Computed values

[rev-vdW-DF2//r²SCAN+rVV10] α-cristobalite SiO2(101) surface with 4.9 single silanol groups/nm², reaction O-SiH2(NEt2)* + N2H4 → O-SiH2(NHNH2)* + HNEt2 (co-reactant's ligand exchange; following O-H* + SiH2(NEt2)2 → O-SiH2(NEt2)* + HNEt2; the grafted Si is bonded to one O of the surface), in-plane supercell area of 1.63 nm² (remark: not checked against measurements): E_ads before reaction (negative = bound) = -0.86 eV, net energy change from isolated reactants to isolated products = 0.12 eV, reaction energy from separated reactants to separated products at the most favorable site found = -0.15 eV
[HSE06-D3(BJ)//r²SCAN+rVV10 with a ωB97M-V cluster correction] Si(110) with a monolayer of H (one on each outermost Si atom), etch step (*Si)(*SiH)2SiBr + H2O(g) → (*Si)(*SiH)SiBr(OH) + *SiH2 (H2O breaking the Si-Si chain bond), simulation cell of 1.25 nm² (remark: not checked against measurements): E_ads of the reactant (negative if bound) = -0.18 eV, reaction energy ΔE_r (product relative to isolated reactants) = 0.59 eV